DFT results

Formula	Symmetry	System	Method	Result	measured
nickelous oxide	R-3m	biaxially strained by +2% in the (0001) plane	PBEsol	largest spin moment on one atom 1.326 μB; energy relative to the unstrained cell 4.886 meV/atom; mean in-plane stress, positive in tension 4.944 GPa	unstrained NiO (rhombohedral, R-3m): ordered moment = 2 μB (for Ni, neutron diffraction)
HgMn3STe3	P3m1	in the unit cell of Mg3HgSTe3	LDA	largest spin moment on one atom 4.308 μB	-
Zr2FeCuF11	C2/m	-	PBE+U	largest spin moment on one atom 3.800 μB	-
MnTiO2Br2	Pmm2	-	TPSS	largest spin moment on one atom 4.382 μB	-